First-principles data

At the r2SCAN molecular dynamics level, the recoil ejection of AlF from the surface of (100)-oriented aluminum with 12.6 × 10¹⁴ fluorine atoms/cm² added to its bare surface (kick along the outward normal to the group AlF as a whole with ligands that it shared with its neighbours, which has 5 Al-F, 2 Al-Al and 1 F-Al bonds to the surface and whose Al lies 1.16 Å below the highest atom, 1.27 nm² cell at 0 K, one trajectory after a recoil of 13.35 eV) shows an AlF restoring force (t = 72.1 fs) of 1.54 eV/Å, an AlF restoring force (t = 87.09 fs) of 2.25 eV/Å, an AlF restoring force (t = 107.18 fs) of 2.61 eV/Å and an AlF restoring force (t = 141.3 fs) of 0.03 eV/Å.